AgCa<sub>2</sub>N (space group Cmcm) / r²SCAN / ΔE<sub>f</sub> -0.71 eV/atom
GaPtRhZr (space group I-4m2) / r²SCAN / ΔE<sub>f</sub> -0.96 eV/atom
Ba<sub>3</sub>Cu<sub>2</sub>Sb<sub>4</sub> (space group C2/m) / r²SCAN+rVV10 / ΔE<sub>f</sub> -0.83 eV/atom
MgZr3Co2 (space group P4/mmm) / r²SCAN / ΔE<sub>f</sub> -0.17 eV/atom
MgSc<sub>2</sub>Zn (space group P4/mmm) / r²SCAN / ΔE<sub>f</sub> -0.22 eV/atom
Br<sub>2</sub>F<sub>6</sub>K<sub>3</sub>Os (space group C2/m) / r²SCAN / ΔE<sub>f</sub> -2.21 eV/atom
CoFeY2Ge4 (space group Amm2) / r²SCAN / ΔE<sub>f</sub> -0.52 eV/atom
Ni<sub>2</sub>PdZr (space group P4/mmm) / r²SCAN / ΔE<sub>f</sub> -0.50 eV/atom
diniobium nitride (space group Pnnm) / r²SCAN / ΔE<sub>f</sub> -1.02 eV/atom [expt.: Nb2N (phase not stated): formation enthalpy = -253.1 kJ/mol (298.15 K)]
Co<sub>15</sub>Ni<sub>4</sub>V (space group P4/mmm) / r²SCAN / ΔE<sub>f</sub> 0.00 eV/atom
CdReO4Br (space group C2/m) / r²SCAN / ΔE<sub>f</sub> -1.56 eV/atom
Bi<sub>2</sub>Cl<sub>3</sub>FeO<sub>7</sub>Se<sub>2</sub> (space group P2<sub>1</sub>/m) / r²SCAN+U+rVV10 / ΔE<sub>f</sub> -1.24 eV/atom
Ba<sub>2</sub>MoN<sub>3</sub> (space group Cmce) / r²SCAN / ΔE<sub>f</sub> -1.00 eV/atom
P<sub>4</sub>ScYZr<sub>2</sub> (space group P2/m) / r²SCAN / ΔE<sub>f</sub> -1.65 eV/atom
manganese(II) carbonate (space group P2/c) / r²SCAN+U / ΔE<sub>f</sub> -1.82 eV/atom [expt.: MnCO3 (R-3c): formation enthalpy = -895 kJ/mol (298 K)]
Ge<sub>3</sub>IrNi<sub>12</sub> (space group P4/mmm) / r²SCAN / ΔE<sub>f</sub> -0.15 eV/atom